WNbP2Br2 in P-6m2 by r2SCAN+rVV10 → density of states within about 0.2 eV of the Fermi level 0.694 states/eV per atom